DFT results

SrHfTiIr2 (I-4m2); r2SCAN meta-GGA; EFG V_zz (Ir): -31.9 ×10²¹ V/m²; asymmetry parameter of the electric field gradient at Ir: 0.08; absolute value of the nuclear quadrupole coupling constant of iridium: 630 MHz; Ir NQR frequency ν_NQR (highest line): 315 MHz
Ba2AuGa7 (P4mm), 197Au Mössbauer spectrum; r2SCAN meta-GGA; QS(Au): -0.79 mm/s; EFG V_zz (Au): -7.46 ×10²¹ V/m²; asymmetry parameter of the electric field gradient at Au: 0.00
orthorhombic Bi2W2O9 (Pbcn, #60), Cl-on-O substitution (Cl(O)), Wyckoff 8d, x = 0.09, y = 0.47, z = 0.99, optimal growth conditions for forming this defect; r2SCAN with HSE06 band edges; formation energy (charge +1, Fermi level at VBM): -0.73 eV
PuSb (P4/mmm); r2SCAN+rVV10; E_hull: 39 meV/atom; energy of cohesion: 4.17 eV/atom; total DOS at the Fermi energy: 1.06 per eV per atom; bare Sommerfeld coefficient: 4.98 mJ/(mol K²); mass density: 11.33 g cm⁻³; heat of formation with spin-orbit effects included: -0.868 eV/atom; vs measured: PuSb (Fm-3m): formation enthalpy = -150 kJ/mol, or -0.77732 eV/atom (298 K); PuSb (fcc, Fm-3m): density = 9.86 g/cm³
orthorhombic TiV5Ru6 (Immm, #71); r2SCAN meta-GGA; spin-wave stiffness coefficient: 1310 meV Å²; magnetic exchange stiffness (A_ex): 12 pJ/m
tetragonal HfMn2Pt9 (P4/mmm, #123); r2SCAN meta-GGA; EFG V_zz (Hf): -2.24 ×10²¹ V/m²; absolute value of the nuclear quadrupole coupling constant of hafnium: 182 MHz; Hf NQR frequency ν_NQR (highest line): 39.0 MHz
hexagonal Al5C3N (P6_3/mmc, #194), hole transport; r2SCAN with spin–orbit coupling; maximum PF/τ at room temperature: 12 ×10¹⁰ W/(m K² s); maximum PF/τ at 600 K: 37 ×10¹⁰ W/(m K² s); maximum PF/τ at 900 K: 60 ×10¹⁰ W/(m K² s)
m-LaNbO4, F-on-O substitution (F(O)), 8f site at (0.15, 0.29, 0.66); r2SCAN with HSE06 band edges; classical hole capture barrier (q = 0): 3.03 eV
hexagonal Ac3AuSiS7 (P6_3, #173); r2SCAN+rVV10; EFG V_zz (Au): 35.7 ×10²¹ V/m²; asymmetry parameter of the electric field gradient at Au: 0.00; absolute value of the nuclear quadrupole coupling constant of gold: 473 MHz; Au NQR frequency ν_NQR (highest line): 236 MHz
tetragonal CdSiAs2 (110)/tetragonal Pb2ZrTiO6 (100) [perovskite (110)] heterostructure; r2SCAN+rVV10 with HSE06 band edges; barrier height for holes going from CdSiAs2 to Pb2ZrTiO6: 1.78 eV; barrier height for electrons going from Pb2ZrTiO6 to CdSiAs2: 0.12 eV
rhombohedral Sc4PdAu2Zn (R-3m, #166); r2SCAN meta-GGA; EFG V_zz (Au): 2.45 ×10²¹ V/m²; asymmetry parameter of the electric field gradient at Au: 0.00
trigonal KSr2IrH8 (P-3m1, #164); r2SCAN meta-GGA; EFG V_zz (Ir): -1.52 ×10²¹ V/m²; asymmetry parameter of the electric field gradient at Ir: 0.00; absolute value of the nuclear quadrupole coupling constant of iridium: 30.1 MHz; Ir NQR frequency ν_NQR (highest line): 15.0 MHz
trigonal BaRuIrO6 (P312, #149), 193Ir nuclear gamma resonance (NGR) spectrum; r2SCAN meta-GGA; QS(Ir): -3.58 mm/s; EFG V_zz (Ir): -23.2 ×10²¹ V/m²; asymmetry parameter of the electric field gradient at Ir: 0.00
tetragonal Ba4AgAu (P4/mmm, #123), 197Au nuclear gamma resonance (NGR) spectrum; r2SCAN meta-GGA; QS(Au): 0.86 mm/s; EFG V_zz (Au): 8.15 ×10²¹ V/m²; asymmetry parameter of the electric field gradient at Au: 0.00
ilmenite-type MgGeO3 (R-3), interstitial Ge; DD-RSH-CAM (remark: further charges may be stable); charge-state transition level (4+/2+) referenced to the VBM: 4.52 eV; charge-state transition level (4+/2+) under the CBM: 3.16 eV; charge-state transition level (2+/0) referenced to the VBM: 5.79 eV; charge-state transition level (2+/0) under the CBM: 1.89 eV
LaIr3Al2 (P6/mmm), 193Ir Mössbauer spectrum; r2SCAN meta-GGA; QS(Ir): -3.39 mm/s; EFG V_zz (Ir): -19.4 ×10²¹ V/m²; asymmetry parameter of the electric field gradient at Ir: 0.92